DFT results

Within DD-PBE0, interstitial hydrogen in amorphous indium gallium zinc oxide (In:Ga:Zn = 2:1:1) (171-atom sample no. 3) (remark: a learned potential made the glass; the activation energy is too high, to judge by measurements; the highest saddle's energy is only estimated) is found to have a long-range migration enthalpy E$_m$ from the ground-state site, q = +1 of 1.55 eV.
the gas-phase oxidative addition MoHCp(CO)2 + SiH4 → MoH2(SiH3)Cp(CO)2 was studied in ωB97X-D3(BJ) (remark: the bond is only partly broken in the product), where its ΔS$_{rxn}$ at 298 K and 1 bar equals -154.3 J/(mol K) and its ΣZPE(products) − ΣZPE(reactants) equals 10.0 kJ/mol.
The reaction O-H* + O-Si(nPr)(OMe)2* → (O)2Si(nPr)(OMe)* + MeOH (later ligand exchange; following O-H* + Si(nPr)(OMe)3 → O-Si(nPr)(OMe)2* + MeOH; the grafted Si is bonded to one O of the surface) on OH-covered a-SiO$_2$ with 4.1 OH nm⁻² (1.45 nm² cell) was studied in r²SCAN+rVV10 (remark: one patch of a glass that a learned potential made; the saddle covers only part of the step), where its ZPE correction to E$_a$ equals -0.12 eV.
H interstitial impurity inside a free-standing octahedral (1T) ZrS$_2$ monolayer was studied in dielectric-dependent range-separated hybrid r²SCAN (remark: depends on the cell's size; the same atoms are lower as another defect; one charge is never the lowest in HSE06 (negative U); such values missed their lab check), where its (0/−) charge transition level above the VBM equals 1.23 eV, its (0/−) charge transition level below the CBM equals 1.63 eV and its ε(0/-1) vs. vacuum equals -6.28 eV.
A Zn atom (with a share of the trapped electrons; neighbours O at 1.87 and 1.93 Å; nearest metal In at 2.57 Å; 2.35 Å from the defect) at an O vacancy (charge 0; the missing O was bonded to 1 In, 1 Ga and 2 Zn; nearest metals Zn at 2.1 Å, Ga at 2.2 Å, In at 2.3 Å, Zn at 2.4 Å and Zn at 3.0 Å) in low-density a-InGaZnO$_4$ (ρ = 4.75 g/cm³) was studied in LAK on r²SCAN geometries (remark: such values missed their lab check; a learned potential made the glass), where its C_Q (e²qQ/h) of ⁶⁷Zn equals 47.3 MHz and its electric field gradient asymmetry parameter equals 0.47.
Within r²SCAN, Ti at the (21$\bar{3}$1) twin GB in Ru (hcp) (1.07 solute atoms per nm²) (remark: this method missed its lab check) is found to have a segregation energy at the most stable site, relative to the most stable site in bulk Ru (negative = bound) of -0.50 eV.
F diffusing outward at the Mo(110) surface (1.8 F atoms/nm², from its most stable site 2.15 to 4.3 Å deep to that on the surface) was studied in r²SCAN+rVV10 + harmonic transition-state theory on rescaled rev-vdW-DF2 geometries and vibrations (remark: not checked against measurements), where its rate constant at 200 °C expressed as log₁₀(k/s⁻¹) equals 3.2, its rate constant at 300 °C expressed as log₁₀(k/s⁻¹) equals 4.9 and its rate constant at 400 °C expressed as log₁₀(k/s⁻¹) equals 6.1.
Within RPBE//rev-vdW-DF2, the reaction CpH* → (Cp)* + H* on Al/Ni-terminated NiAl(110) precovered with 6.4 Al(CH3) per nm² (0.94 nm² cell) (remark: not checked against measurements) is found to have a reaction energy with each species adsorbed separately of 1.35 eV.